{"compound": "LT-zirconium molybdate", "system": "+2% uniaxial strain along [001], other dimensions held", "method": "PET-MAD-S 1.6 (machine-learned potential)", "E_strained − E_unstrained [meV/atom]": 2.231, "σ_uniaxial (tensile > 0) [GPa]": 1.815}
{"compound": "IGZO", "space_group": "R3m", "system": "+2% uniaxial strain along [0001], other dimensions held", "method": "DFT (PBEsol)", "E_strained − E_unstrained [meV/atom]": 3.653, "σ_uniaxial (tensile > 0) [GPa]": 4.943}
{"compound": "Cu2HgGeSe2Te2", "space_group": "Fmm2", "system": "-0.8% biaxial strain in the (010) plane", "method": "PET-OMAD-S (machine-learned potential)", "E_strained − E_unstrained [meV/atom]": 0.939, "mean in-plane stress (negative in compression) [GPa]": -0.749}
{"compound": "A15 niobium-tin", "space_group": "Pm-3n", "system": "-2% uniaxial strain along [111]", "method": "DFT (r2SCAN)", "remark": "doubtful", "E_strained − E_unstrained [meV/atom]": 1.284}
{"compound": "ordered Ga0.25Al0.75N", "space_group": "P3m1", "system": "+2.4% uniaxial strain along [0001], other dimensions held", "method": "DFT (PBEsol)", "E_strained − E_unstrained [meV/atom]": 6.928, "σ_uniaxial (tensile > 0) [GPa]": 8.764}
{"compound": "wurtzite GaP", "space_group": "P63mc", "system": "-0.75% biaxial strain in the (11-20) plane", "method": "DFT (r2SCAN)", "E_strained − E_unstrained [meV/atom]": 1.521, "mean in-plane stress (negative in compression) [GPa]": -1.474}
{"compound": "indium tantalate", "space_group": "C2/m", "system": "-0.75% uniaxial strain along [010]", "method": "PET-MAD-S 1.6 (machine-learned potential)", "E_strained − E_unstrained [meV/atom]": 0.602, "σ_uniaxial (tensile > 0) [GPa]": -1.786}
{"compound": "B1 zinc oxide", "system": "+1% uniaxial strain along [001], other dimensions held", "method": "DFT (r2SCAN)", "E_strained − E_unstrained [meV/atom]": 0.763, "σ_uniaxial (tensile > 0) [GPa]": 2.466}
{"compound": "InSbS3", "space_group": "Cmc2_1", "system": "-1.2% uniaxial strain along [010]", "method": "r2SCAN+D3(BJ)", "E_strained − E_unstrained [meV/atom]": 0.409, "σ_uniaxial (tensile > 0) [GPa]": -0.470}
{"compound": "C38-type manganese aluminum germanide", "system": "-2% uniaxial strain along [001]", "method": "SevenNet-0 (machine-learned potential)", "E_strained − E_unstrained [meV/atom]": 2.252, "σ_uniaxial (tensile > 0) [GPa]": -2.325}
{"compound": "CuAgAl2C2O2Cl8", "space_group": "P1", "system": "-1.5% uniaxial strain along [010]", "method": "r2SCAN+D3(BJ)", "E_strained − E_unstrained [meV/atom]": 0.529, "σ_uniaxial (tensile > 0) [GPa]": -0.484}
{"compound": "β-Cu2HgI4", "space_group": "I-42m", "system": "+3% uniaxial strain along [001], other dimensions held", "method": "GFN1-xTB (tight binding)", "E_strained − E_unstrained [meV/atom]": 2.758, "σ_uniaxial (tensile > 0) [GPa]": 0.856}
{"compound": "sphalerite zinc telluride", "system": "+1% uniaxial strain along [111]", "method": "PET-OMat-S (machine-learned potential)", "E_strained − E_unstrained [meV/atom]": 0.620, "σ_uniaxial (tensile > 0) [GPa]": 0.651}
{"compound": "cubic barium disilicide", "system": "+2% biaxial strain in the (111) plane, other dimensions held", "method": "DFT-LDA", "E_strained − E_unstrained [meV/atom]": 8.845, "mean in-plane stress (negative in compression) [GPa]": 2.800}
{"compound": "Pb4S2SeTe", "space_group": "P4mm", "system": "+1.5% uniaxial strain along [100]", "method": "DFT (PBEsol)", "E_strained − E_unstrained [meV/atom]": 1.102, "σ_uniaxial (tensile > 0) [GPa]": 0.830}
{"compound": "zinc-blende gallium nitride", "system": "+1.2% biaxial strain in the (110) plane", "method": "Stillinger-Weber (force field)", "E_strained − E_unstrained [meV/atom]": 4.012, "mean in-plane stress (negative in compression) [GPa]": 4.628}